DFT results

Ba2RhRuO6 (C2/m, No. 12) | r²SCAN | number of electrons in occupied 5p states per Ba atom 5.9 | barycentre of the filled part of the Ba 5p band referenced to the Fermi energy -11.33 eV | number of electrons in occupied 4d states per Rh atom 7.2 | barycentre of the filled part of the Rh 4d band referenced to the Fermi energy -3.07 eV | number of electrons in occupied 4d states per Ru atom 5.7 | barycentre of the filled part of the Ru 4d band referenced to the Fermi energy -4.64 eV
Ca3C3I2 (Cmcm) | r²SCAN | number of electrons in occupied 2p states per C atom 3.6 | number of electrons in occupied 5p states per I atom 5.7 | occupied I 5p band centre relative to the VBM -3.17 eV
(NH4)2Mn3(P2O7)2·2H2O (P21/c) | r2SCAN+U+rVV10 | number of electrons in occupied 2p states per N atom 4.2 | occupied N 2p band centre relative to the VBM -8.29 eV | number of electrons in occupied 1s states per H atom 0.4 | occupied H 1s band centre relative to the VBM -8.44 eV | number of electrons in occupied 3d states per Mn atom 5.2 | occupied Mn 3d band centre relative to the VBM -2.01 eV
Yb(OH)3 (R-3) | r²SCAN | number of electrons in occupied 1s states per H atom 0.3 | occupied H 1s band centre relative to the VBM -5.65 eV